DFT results

compound & system & method & remark & 0 K thermochemical threshold energy [eV] \\
\hline
gas-phase ion-pair formation e⁻ + Ru(allyl)Cl(CO)2 → Ru(allyl)(CO)2⁺ + Cl⁻ + e⁻ & - & ωB97M-V//ωB97X-D3(BJ) & not checked against measurements & 6.72 \\
gas-phase dissociative electron attachment e⁻ + Ta(NtBu)H2 → Ta(NtBu)H⁻ + H & - & ωB97M-V//ωB97X-D3(BJ) & not checked against measurements & 2.24 \\
the gas-phase ion-pair formation e⁻ + GaMe(SH) → GaMe⁺ + SH⁻ + e⁻ & - & CCSD(T)//ωB97X-D3(BJ) & not checked against measurements & 7.62 \\
the gas-phase dissociative electron attachment e⁻ + AlH(nBu) → AlH⁻ + nBu & - & CCSD(T)//ωB97X-D3(BJ) & not checked against measurements & 1.53 \\
gas-phase dissociative ionization e⁻ + SnCl4(PMe3) → SnCl3(PMe3) + Cl⁺ + 2 e⁻ & - & ωB97M-V//ωB97X-D3(BJ) & not checked against measurements & 16.37 \\
gas-phase dissociative ionization e⁻ + iPrCpH → iPrCp⁺ (rearranged) + H + 2 e⁻ & parent molecule: 1-isopropylcyclopentadiene & CCSD(T)//ωB97X-D3(BJ) & - & 10.58 \\
the gas-phase dissociative ionization e⁻ + MoMe(CO) → Mo(CO)⁺ + CH3 + 2 e⁻ & - & PBE0-D3(BJ)//ωB97X-D3(BJ) & not checked against measurements & 9.00 \\
the gas-phase ion-pair formation e⁻ + AlMe(OMe)2 → Al(OMe)2⁺ + CH3⁻ + e⁻ & - & B2GP-PLYP-D3(BJ)//ωB97X-D3(BJ) & not checked against measurements & 10.31 \\